Simulation summary

formula & symmetry & case & theory & remark & result \\
\hline
Ca2Pt3CuGa4 & P-4m2 & La substituting for Ca, 1 in 8 & PBEsol & - & density of electronic states g(E) within roughly 0.4 eV on either side of the Fermi level 0.493 states/eV per atom \\
1T-S2V & P-3m1 & F replacing S, doped with 5.56% fluorine & r2SCAN+D3(BJ) & doubtful: the cells may differ in a second way, such as a distortion that only some of them made, so their differences needn't come from the stated change & density of electronic states g(E) within roughly 0.4 eV on either side of the Fermi level 0.374 states/eV per atom; spin polarization near the Fermi level 70.14 %; total spin moment ms of the cell 9.992 μ_B; maximum site-projected spin moment 1.294 μ_B \\
BaCu3InS4 & Ama2 & Al replacing In, substitution level 1/4 & r²SCAN & - & substitution energy -1.4 eV \\
Nb2PdSe2Te4 & Cm & - & r²SCAN & - & density of electronic states g(E) within roughly 0.4 eV on either side of the Fermi level 0.254 states/eV per atom \\
AlCa6Zn & I4/mmm & - & PBEsol & - & formation energy -0.1 eV/atom \\
CoNiSi2 & Pmc21 & (010) surface, 11.5 Å film & PBEsol & - & surface energy per unit area 3.3 J/m² \\
AlLaPt & Pnma & Zn replacing Pt, substitution level 1/8 & r2SCAN+SOC & doubtful: it includes the strain energy of another functional's geometry & substitution energy 2.3 eV \\
IrNiScTi & F-43m & (110) surface plane, thickness t = 4.4 Å & MACE-MPA-0 (machine-learned potential) & - & surface energy per unit area 1.3 J/m² \\
gamma′-GaSe & - & two-dimensional structure, 1-layer & PET-OMAD-S+D3(BJ) (machine-learned potential) & - & cleavage energy 0.5 J/m² \\
Ta3W2 & I4/mmm & neutral Ta vacancy (8-fold site), 25-atom cell & HSE06 & - & density of electronic states g(E) within roughly 0.4 eV on either side of the Fermi level 0.773 states/eV per atom \\
ordered Hf3.5Zr0.5N3 & Pm & neutral missing N atom (site 5 of 6), supercell size: 28 atoms, reference: pure elements & HSE06 & doubtful: it includes the strain energy of another functional's geometry & energy of formation 3.5 eV \\
PtIn5 & I4/mcm & - & BEEF-vdW & doubtful: it includes the strain energy of another functional's geometry & formation energy -0.1 eV/atom \\
ReS4Ta & P-1 & Br replacing S (site 3 of 4), substitution level 1/24 & r²SCAN & - & density of electronic states g(E) within roughly 0.4 eV on either side of the Fermi level 0.239 states/eV per atom \\
Cs2GeF2Br4 & I4/mmm & - & HSE06 & - & average volume per atom 34 Å³ per atom \\
Ga2Al3PAs4 & R3m & (11-20) surface, 6.0 Å film & HSE06 & - & electron affinity χ 4.8 eV \\
L10 AlTi & - & - & mBEEF & - & density of electronic states g(E) within roughly 0.4 eV on either side of the Fermi level 0.790 states/eV per atom \\